{"compound": "nitrided SiO2 on the polar faces of 4H-SiC", "system": "Si atom (bonded to 3 O at 1.63 to 1.64 Å and 1 Si at 2.56 Å; 1.4 Å from the defect's centre; 4.1 Å into the amorphous SiO2 from the interface at the C face (000-1) of 4H-SiC) at an O vacancy (charge 0; 5.4 Å into the amorphous SiO2 from the interface at the C face (000-1) of 4H-SiC) in a stack", "method": "r2SCAN ΔSCF on HSE06 geometries", "remark": "atoms' shifts narrowly missed their lab check; one small model of the interface; the frozen core made Si's shifts 12% too large in test molecules; includes this model's interface dipole", "Si 2p CLS vs. the mean BE inside defect-free 4H-SiC [eV]": 1.98}